## Li4Ni3Ti5O16 (Cm)
r2SCAN+U+rVV10 results
crystal density: 4.21 g cm⁻³
decomposition energy (negative if stable): 41 meV/atom

## Cu8Al7O13(BO3) (R3m), spin-paired calculation
B3LYP results
crystal density: 4.88 g cm⁻³